Calculated properties

According to r2SCAN, Mg at the Σ19 (116)[1-10] symmetric tilt grain boundary in bcc Mo (one solute atom per 0.61 nm²) (remark: not checked against measurements) has a free-surface segregation energy from a substitutional site in bulk Mo (negative if bound) (solute at its most stable site on either fracture surface) of -2.29 eV.
At the r2SCAN+rVV10 level, Re at the coincidence interface of Mo(110) with two sheets of graphene (one solute atom per 1.12 nm², matched at 16:22 surface cells, rotated by 6.2°, graphene strained by -0.1% and -2.6%) (remark: not checked against measurements; an idealized interface, with no sites tried inside the graphene) shows a free-surface segregation energy from a substitutional site in bulk Mo (negative if bound) (solute on the Mo fracture surface) of 0.01 eV.